Simulation summary

Formula  System  Method  Remark  Result
the reaction AlHF2* → AlF2* + H* on Mo(110)  -  r²SCAN+rVV10//rev-vdW-DF2  this method puts whole depositions too far uphill; a bond is so stretched that an adsorbate may be little more than its pieces  energy change of the surface reaction, each species adsorbed on its own 0.00 eV
pristine Ru(0001)  reaction MoO2Cl2 → MoO2Cl* + Cl* at a full inhibitor layer of aniline (bound by aniline → C6H6N* + ½ H2; 1.9 per nm²), less one molecule per cell,, supercell area of 1.57 nm²  rev-vdW-DF2//r²SCAN+rVV10  not checked against measurements  ΔEr for forming the adsorbed products from the non-interacting reactants -3.44 eV